Calculated properties

The band of the O-H stretch of OH bonded to two Ga (one mode per cell) at the reacting site after the step O-GaMe2* + H2O → O-GaMe(OH)* + CH4 (earlier: GaMe3 binds at O-H and loses Me as CH4) on amorphous InGaZnO4 surface with 6.9 OH groups per nm² (simulation cell of 1.2 nm²) was studied in rev-vdW-DF2 (remark: not checked against measurements; one small patch, and a learned potential made the glass; the product may have lower forms), where its out-of-plane IR intensity per cell equals 11 km/mol.

The band of the bend of SiH bonded to three Si (8 modes per cell) at the reacting site after the step GaCl3(g) → GaCl2* + Cl* (at two bonded surface atoms (bare Si and bare Si)) on otherwise H-covered Si(110) (1.3 nm² cell) was studied in rev-vdW-DF2 (remark: not checked against measurements; the product may have lower forms), where its out-of-plane IR intensity per cell equals 3.8 km/mol.

Within GGA-PBEsol, the band of the Si-O stretch of OH bonded to Si (mixed with the wag of CH2 bonded to C and Ru; motion of the slab's own bonds; the higher in wavenumber of 2 such; one mode per cell) at the reacting site after the step O-H* + Ru(EtCp)(dmpd) → O-Ru(dmpd)* + EtCpH (dmpd = 2,4-dimethylpentadienyl) on α-cristobalite SiO2(101) with 4.9 single silanols per nm² (1.6 nm² cell) (remark: not checked against measurements; the product may have lower forms) is found to have an out-of-plane IR intensity per cell of 9.6 km/mol.

Within GGA-PBEsol, the band of the antisymmetric N-C stretch of CH3 bonded to N (3 modes per cell) at the reacting site after the step N-H* + Hf(NMe2)4 → N-Hf(NMe2)3* + HNMe2 on β-Si3N4(10-10) with 4.5 NH2 and 4.5 NH per nm² (1.3 nm² cell) (remark: not checked against measurements; the product may have lower forms) is found to have an out-of-plane IR intensity per cell of 21 km/mol.

Within r2SCAN+rVV10, the band of the skeletal bend at C bonded to two C and O (mixed with the Cu-O stretch of O bonded to C and Cu; the 4th highest in wavenumber of 4 such; one mode per cell) at the reacting site after the step Cu(acac)2 → Cu(acac)* + acac* on bare Ru(0001) (1.0 nm² cell) (remark: not checked against measurements; the product may have lower forms) is found to have an out-of-plane IR intensity per cell of 0.6 km/mol.

Within rev-vdW-DF2, the band of the Mo-O stretch of O bonded to Mo (one mode per cell) at the reacting site after the step MoO2Cl2 → MoO2Cl* + Cl* on bare Pt(111) surface (simulation cell of 1.1 nm²) (remark: not checked against measurements; the product may have lower forms) is found to have an out-of-plane IR intensity per cell of 19 km/mol.

Within r2SCAN+rVV10, the band of the rock of CH3 bonded to N (the higher in wavenumber of 2 such; 4 modes per cell) at the reacting site after the step Hf(NMe2)4 → Hf(NMe2)3* + NMe2* on clean AlN(10-10) slab (simulation cell of 0.9 nm²) (remark: not checked against measurements; the product may have lower forms) is found to have an out-of-plane IR intensity per cell of 33 km/mol.

Within r2SCAN+rVV10, the band of the O-H stretch of weakly hydrogen-bonded OH bonded to Ge (2 modes per cell) at the reacting site after the step O-H* + SiMe3(NMe2) → O-SiMe3* + HNMe2 on Ge(100)-(2×1), with one OH and one H on each dimer, and every OH on the same side of the row (1.3 nm² cell) (remark: not checked against measurements; the product may have lower forms) is found to have an out-of-plane IR intensity per cell of 20 km/mol.

Within r2SCAN+rVV10, the band of the O-H stretch of weakly hydrogen-bonded OH bonded to two Al (the lower in wavenumber of 2 such; one mode per cell) at the reacting site after the step O-SiMe3* + Al2Me6 → O-Al2Me5* + SiMe4 (earlier: SiMe3(NMe2) binds at O-H and loses NMe2 as HNMe2) on α-Al2O3(0001) (hydroxylated, bridging OH: 15.3 nm⁻²) (simulation cell of 1.4 nm²) (remark: not checked against measurements; the product may have lower forms) is found to have an out-of-plane IR intensity per cell of 96 km/mol.

Within r2SCAN+rVV10, the band of the umbrella of CH3 bonded to C (one mode per cell) at the reacting site after the step O-H* + Si(nPr)Cl3 → O-Si(nPr)Cl2* + HCl on hydroxylated (-111)-oriented monoclinic HfO2 surface with 2.3 × 10¹⁴ terminal and 2.3 × 10¹⁴ bridging OH per cm² (simulation cell of 1.3 nm²) (remark: not checked against measurements; the product may have lower forms) is found to have an out-of-plane IR intensity per cell of 0.9 km/mol.

The band of the bend of OH bonded to Si (mixed with the Si-O stretch of OH bonded to Si; motion of the slab's own bonds; one mode per cell) at the reacting site before the step O-H* + MoO2Cl2 → O-MoO2Cl* + HCl on Si0.5Ge0.5(100) with OH on the Si atom and H on the Ge atom of every dimer, alternating sides along the row (simulation cell of 1.2 nm²) was studied in GGA-PBEsol (remark: not checked against measurements; one random arrangement of the alloy; rough, from few k-points), where its IR intensity per cell summed over both in-plane directions equals 110 km/mol.

The band of the antisymmetric C-H stretch of CH3 bonded to N (4 modes per cell) at the reacting site after the step SiMe3(NMe2) → SiMe3* + NMe2* on clean GaN(10-10) slab (simulation cell of 1.0 nm²) was studied in r2SCAN+rVV10 (remark: not checked against measurements; the product may have lower forms), where its out-of-plane IR intensity per cell equals 76 km/mol.

Within rev-vdW-DF2, the band of the symmetric Al-O stretch of O bonded to three Al (mixed with the motion of the slab's own bonds; one mode per cell) at the reacting site after the step MoO2Cl2 → MoOCl2* + O* on bare Al(111) surface (simulation cell of 1.1 nm²) (remark: not checked against measurements; the product may have lower forms) is found to have an out-of-plane IR intensity per cell of 1.8 km/mol.

Within rev-vdW-DF2, the band of the C-H stretch of CH3 bonded to N (mixed with the symmetric C-H stretch of CH3 bonded to Si; 2 modes per cell) at the reacting site after the step SiMe3(NMe2) → SiMe3* + NMe2* on bare Cu(111) surface (simulation cell of 0.9 nm²) (remark: not checked against measurements; the product may have lower forms) is found to have an out-of-plane IR intensity per cell of 44 km/mol.

Within r2SCAN+rVV10, the band of the O-H stretch of weakly hydrogen-bonded OH bonded to Hf and two La (one mode per cell) at the reacting site after the step O-H* + O-HfCl3* → (O)2HfCl2* + HCl (earlier: HfCl4 binds at O-H and loses Cl as HCl) on hydroxylated hexagonal La2O3(0001) with 10.0 × 10¹⁴ OH per cm² (simulation cell of 1.2 nm²) (remark: not checked against measurements; one of several forms of this termination; the product may have lower forms) is found to have an out-of-plane IR intensity per cell of 1.1 km/mol.

The band of the C-H stretch of CH2 bonded to three Mo (the lower in wavenumber of 2 such; one mode per cell) at the reacting site after the step Me* → CH2* + H* (earlier: Me is adsorbed alone) on bare Mo(110) surface (simulation cell of 1.1 nm²) was studied in r2SCAN+rVV10 (remark: not checked against measurements; the product may have lower forms), where its out-of-plane IR intensity per cell equals 0.3 km/mol.

Within r2SCAN+rVV10, the band of the Hf-Cl stretch of Cl bonded to Co and Hf (one mode per cell) at the reacting site after the step HfCl4 → HfCl3* + Cl* on bare Co(0001) surface (simulation cell of 0.8 nm²) (remark: not checked against measurements; the product may have lower forms) is found to have an out-of-plane IR intensity per cell of 2.6 km/mol.

The band of the wag of SH2 bonded to Zn (the 3rd highest in wavenumber of 3 such; one mode per cell) at the reacting site after the step S-H* + MoO2Cl2 → S-MoO2Cl* + HCl on mixed adlayer of H2S, SH and H on sphalerite-structure ZnS(110), formed by adsorbing one molecule per top-layer Zn and dissociating a third of the molecules (simulation cell of 1.2 nm²) was studied in r2SCAN+rVV10 (remark: not checked against measurements; the product may have lower forms), where its out-of-plane IR intensity per cell equals 3.5 km/mol.

Within GGA-PBEsol, the band of the antisymmetric deformation of CH3 bonded to Pt (6 modes per cell) at the reacting site after the step Pt(MeCp)Me3 → C9H15Pt* + H* (Pt(MeCp)Me3 dissociates at a C-H bond of the ring's methyl) on Ir(111) with 0.25 ML of O in fcc hollows, (2×2) (simulation cell of 1.0 nm²) (remark: not checked against measurements; the product may have lower forms) is found to have an out-of-plane IR intensity per cell of 8.8 km/mol.